Formula  Space group  Theory  Result
orthorhombic GdSI  Pmmn  r2SCAN+rVV10  mean atoms-in-molecules (AIM) basin volume for Gd 17.3 Å3; mean atoms-in-molecules (AIM) basin volume for S 32.8 Å3; mean atoms-in-molecules (AIM) basin volume for I 53.8 Å3
rhombohedral Zr3NbC4  R-3m  r2SCAN  optical reflectivity R at 450 nm 41 %; optical reflectivity R at 550 nm 41 %; optical reflectivity R at 633 nm 41 %; optical reflectivity R at 650 nm 41 %